r²SCAN run on GaAlN2 (R3m), -1% uniaxial strain along [11-20] finished: a = 3.138 angstrom, unit-cell parameter c = 15.39 angstrom, crystal density = 4.767 g/cm³, mean NN distance = 1.899 angstrom, shortest N–neighbor distance in the first coordination shell = 1.882 angstrom, largest N–ligand distance in the first coordination shell = 1.960 angstrom
r²SCAN run on HgBe₃S₃Se (R3m), under uniaxial strain of -2% in the [112̄0] direction finished: a = 3.641 angstrom, unit-cell parameter c = 36.91 angstrom, crystal density = 4.799 g/cm³, mean NN distance = 2.143 angstrom, shortest S–neighbor distance in the first coordination shell = 2.060 angstrom, largest S–ligand distance in the first coordination shell = 2.220 angstrom
GGA-PBEsol run on BaHN (I4mm) finished: a = 4.016 angstrom, unit-cell parameter c = 6.309 angstrom, crystal density = 4.973 g/cm³, mean NN distance = 1.544 angstrom
r²SCAN run on Zn₂PbO₄ (Fd3̄m) finished: a = 8.797 angstrom, crystal density = 7.843 g/cm³, mean NN distance = 2.090 angstrom